ordered Sn₀.₇₅Ge₀.₂₅O [Cm], at 3 GPa
functional: rev-vdW-DF2
longest Ge bond length in the first coordination shell: 1.948 Å
change in cell volume: -8.158 %

ordered CoGe₀.₄Si₀.₆ [C2/m], -1.5% (001) biaxial strain
functional: GGA-PBEsol
longest Ge bond length in the first coordination shell: 2.724 Å
out-of-plane strain ε⊥ for the (001) orientation: 2.270 %

ordered PtSi₀.₂₅Ge₀.₇₅ [Pm], +0.5% (100) biaxial strain
functional: GGA-PBEsol
longest Ge bond length in the first coordination shell: 2.989 Å
out-of-plane strain ε⊥ for the (100) orientation: -0.540 %

GeSi₂ [Cm], uniaxially strained by +1.6% along [010]
functional: GGA-PBE
longest Ge bond length in the first coordination shell: 2.487 Å
mean strain normal to the load axis: -0.278 %

Hf₃GeO₈ [Pmm2], at 12 GPa
functional: GGA-PBEsol
longest Ge bond length in the first coordination shell: 1.920 Å
change in cell volume: -5.697 %

TiVSiGe [Pmm2]
functional: GGA-PBE
longest Ge bond length in the first coordination shell: 2.848 Å

ordered Ge₁.₅SnSi₀.₅N₄ [Pm], uniaxially strained by +1% along [100]
functional: GGA-PBEsol
longest Ge bond length in the first coordination shell: 1.871 Å
mean strain normal to the load axis: -0.292 %

Zn2SnGeO6 [C2/m], +1% uniaxial strain along [001]
functional: r²SCAN
longest Ge bond length in the first coordination shell: 1.982 Å
mean strain normal to the load axis: -0.139 %

CoNiGeSi [Pmm2]
functional: GGA-PBEsol
longest Ge bond length in the first coordination shell: 2.930 Å

RuCoNi₂Ge₄ [Pm], +3% (001) biaxial strain
functional: GGA-PBEsol
longest Ge bond length in the first coordination shell: 2.868 Å
out-of-plane strain ε⊥ for the (001) orientation: -2.006 %

Ge₂BiSbTeSe₄ [Cm], -3.6% (100) biaxial strain
functional: GGA-PBE
longest Ge bond length in the first coordination shell: 2.846 Å
out-of-plane strain ε⊥ for the (100) orientation: 3.509 %

SnGe [Imm2]
functional: r²SCAN
longest Ge bond length in the first coordination shell: 2.656 Å

Sn5Ge [Cm], +2.4% biaxial strain in the (010) plane
functional: GGA-PBEsol
longest Ge bond length in the first coordination shell: 2.746 Å
out-of-plane strain ε⊥ for the (010) orientation: -2.315 %

Si₈C₅Ge₃ [Cm], uniaxially strained by +2.4% along [001]
functional: r²SCAN
longest Ge bond length in the first coordination shell: 2.361 Å
mean strain normal to the load axis: -0.688 %

ordered Sn₀.₂₅Si₀.₂₅Ge₀.₅ [Pmm2], at 2 GPa
functional: GGA-PBE
longest Ge bond length in the first coordination shell: 2.615 Å
change in cell volume: -3.334 %

ordered Si₀.₅Ge₀.₅ [Imm2], -2.25% (100) biaxial strain
functional: GGA-PBEsol
longest Ge bond length in the first coordination shell: 2.423 Å
out-of-plane strain ε⊥ for the (100) orientation: 1.270 %

ordered GeSe₀.₅S₀.₅ [Pmc2₁], +1.2% (001) biaxial strain
functional: rev-vdW-DF2
longest Ge bond length in the first coordination shell: 2.601 Å
out-of-plane strain ε⊥ for the (001) orientation: -0.478 %

Pt₄Co₂Ge₃ [Amm2], -1% (001) biaxial strain
functional: GGA-PBE
longest Ge bond length in the first coordination shell: 2.854 Å
out-of-plane strain ε⊥ for the (001) orientation: 1.499 %

orthorhombic zinc germanium dinitride [Pna2₁], +4.5% (001) biaxial strain
functional: GGA-PBEsol
longest Ge bond length in the first coordination shell: 1.923 Å
out-of-plane strain ε⊥ for the (001) orientation: -2.283 %

ordered RuGe₀.₅Si₀.₅ [P2₁], uniaxially strained by -0.75% along [010]
functional: GGA-PBE
longest Ge bond length in the first coordination shell: 3.041 Å
mean strain normal to the load axis: 0.277 %

ordered Hf₀.₅Ti₀.₅Ge₀.₅Si₁.₅ [C2], +1.2% (001) biaxial strain
functional: GGA-PBE
longest Ge bond length in the first coordination shell: 3.338 Å
out-of-plane strain ε⊥ for the (001) orientation: -0.403 %

ordered GeS₀.₅Se₀.₂₅Te₀.₂₅ [Pm], +1% (001) biaxial strain
functional: rev-vdW-DF2
longest Ge bond length in the first coordination shell: 2.805 Å
out-of-plane strain ε⊥ for the (001) orientation: -0.534 %

orthorhombic NiGe [Pnma]
functional: GGA-PBEsol
longest Ge bond length in the first coordination shell: 2.487 Å

ordered Cu₃Sn₀.₅Si₀.₂₅Ge₀.₂₅ [Fmm2], -3% (010) biaxial strain
functional: GGA-PBE
longest Ge bond length in the first coordination shell: 2.900 Å
out-of-plane strain ε⊥ for the (010) orientation: 4.681 %